DFT results

With LAK on r²SCAN geometries, we obtain for an O atom (bonded to 1 In, 1 Ga and 2 Zn; to 1 In, 1 Ga and 1 Zn without the defect; 2.51 Å from the defect) at an O vacancy holding one H (charge -1; as H on metal; the missing O was bonded to 3 In and 1 Zn; nearest metals In at 2.1 Å, Zn at 2.3 Å, In at 2.5 Å, In at 2.8 Å and Ga at 3.0 Å) in amorphous-phase InGaZnO4 (remark: such values missed their lab check; a learned potential made the glass; it may ionize in a larger cell; metals trap two of the electrons, and in HSE06 such forms are almost never as stable as charge +1; includes a lasting rearrangement of the glass) a C_Q(¹⁷O) of 2.90 MHz.
Calculations on tricarbonyl(1,3-cyclohexadiene)ruthenium adsorbed on a full inhibitor layer of butylphosphonic acid (bound by BuPO3H2 + OH* → PC4H10O3* + H2O; 0.7 per nm²) on methylated amorphous SiO2 with 2.8 × 10¹⁴ Si-CH3/cm² and 1.4 × 10¹⁴ OH/cm² (SiOCH model) (A = 1.45 nm² per cell) with r²SCAN+rVV10 (remark: not checked against measurements; one patch of a glass that a learned potential made; the slab may have a lower form) yield a molecular ΔE_ads (negative for binding) of -0.68 eV.